Computed values

| Compound | System | Functional | Remark | Distance from H to the nearest host atom [angstrom] | Hydrogen coordination number |
|---|---|---|---|---|---|
| added hydrogen atom in amorphous Ti47N33O20 | mean over cells, at the most stable site | r2SCAN | a learned potential made the glass | 1.88 | 3.7 |